HSE06@PBE run on In4AlPAs4 [#8], biaxially strained by -3% in the (010) plane finished: computed VBM–CBM gap = 0.90 eV
PBE+D3(BJ) run on magnesium tin cadmium oxide (MgSn3Cd2O6) [#99] finished: computed min. direct gap = 0.858 eV